First-principles data

Ti5CuNi2 (I4/mmm, tetragonal) by MACE-MPA-0 (machine-learned potential) (remark: doubtful: the cell and its end members may not have kept one structure) => mixing enthalpy with respect to Im-3m Ti5Ni3 and Im-3m Ti5Cu3 -2.804 meV/atom